Calculated properties

Task: estimate the PBE0-D3(BJ)/SMD//B3LYP-D4 result for the aqueous cleavage of the Si-O bond of Si(OSi(OH)3)(OH)2-OSi(OH)3 (a cluster model of SiO2) by OH⁻ (with 3 extra explicit water molecules and 1 M etchant, via an associative route) (remark: this method missed its lab check).
Answer: free energy of the pre-reaction complex with respect to the isolated reactants at 25 °C -48.0 kJ mol⁻¹, activation free energy ΔG‡ from the isolated reactants to TS1 at 25 °C (H transfer with formation of the Si-O bond) 4.5 kJ mol⁻¹, Gibbs free energy change for forming the intermediate adduct from the separated reactants at 25 °C -5.1 kJ mol⁻¹, Gibbs energy of the Si–O cleavage transition state (TS2) at 25 °C measured from the reactants at infinite separation 14.3 kJ mol⁻¹ and G(product complex) − G(separated reactants) at 25 °C -31.9 kJ mol⁻¹